DFT results

When neutral interstitial Cu in ordered ZrCuSiAs0.5P0.5 (P4mm, no. 99) (32-atom cell, μ_i = μ_i(pure element)) is calculated with PBEsol, the formation energy is 1.3 eV.

When neutral interstitial Se in Sb2Se (P-3m1, no. 164) (36-atom cell, Se-rich growth conditions) is calculated with vdW-DF2 (remark: doubtful: it includes the strain energy of another functional's geometry), the formation energy is 4.1 eV.

When a neutral Zn vacancy defect in Zr3PdZn2 (P4/mmm, no. 123) (24-atom cell, μ_i = μ_i(pure element)) is calculated with r2SCAN, the formation energy is 1.7 eV.

We ran AM05 on a neutral Sr-on-Ba antisite defect in Ba2SrB2O6 (C2/m, no. 12) (33-atom cell, μ_i = μ_i(pure element)) (remark: doubtful: it includes the strain energy of another functional's geometry) and found that its formation energy is 0.2 eV.